First-principles data

Formula & Symmetry & Theory & DFT-calculated bandgap Eg of the ZrBeSi-type polymorph [eV] \\
\hline
ScZnIn & F-43m & the relaxation of a second structure type (r2SCAN) & 0.00 \\